clean, atomically flat fcc Cu(331), 1×1 lateral periodicity
functional: PBEsol + Boltzmann transport
remark: the same calculation in r2SCAN missed its lab check
1 - p (0 for a specular surface): 0.339
⟨Δρ·d⟩ per surface, average over current directions, thick film: 4.29 μΩ cm nm
dρ/d(1/t) per surface in the thick-film limit, J ∥ [1-10]: 1.49 μΩ cm nm
dρ/d(1/t) per surface in the thick-film limit, J ∥ [11-6]: 7.08 μΩ cm nm
pre-relaxation diffuseness 1 - p of electron scattering (0 if perfectly specular): 0.340
surface-scattering contribution to the resistivity–thickness product per surface, thick-film limit, for fully diffuse scattering (p = 0): 12.66 μΩ cm nm